First-principles data

near-interface Ga dangling bond with three As back-bonds at Al2O3/In0.5Ga0.5As(110), 1.2 Å into the In0.5Ga0.5As from interface 1, the upper (110) face of In0.5Ga0.5As against Al2O3, total charge 0, reaction: Ga• + H2 → Ga-H + H; r2SCAN+rVV10 + transition-state theory with a kT/h prefactor (remark: one path at one site in one model; the released atom ends up bonded, not free; not checked against measurements); log10 of the zero-point-energy-corrected forward reaction frequency in Hz (s⁻¹) at 125 °C: 7.1; log10 of the zero-point-energy-corrected forward reaction frequency in Hz (s⁻¹) at 400 °C: 9.7
Si dangling bond backed by two C and one O near the interface of SiO2 on the (001) face of 3C-SiC, 0.8 Å into the 3C-SiC from interface 1, total charge +1, reaction: Si-H + H in a bond of the channel → bare Si + H2; r2SCAN + transition-state theory with a kT/h prefactor (remark: one path at one site in one model; the bonds that change differ from those named; more than one step, with one saddle converged; the same calculation in HSE06 missed its lab check); log10 of the zero-point-energy-corrected forward reaction frequency in Hz (s⁻¹) at 125 °C: -3.3; log10 of the zero-point-energy-corrected forward reaction frequency in Hz (s⁻¹) at 400 °C: 3.5; decadic logarithm of the ZPVE-corrected rate constant of the reverse reaction in s⁻¹ at 125 °C: -4.9; decadic logarithm of the ZPVE-corrected rate constant of the reverse reaction in s⁻¹ at 400 °C: 2.6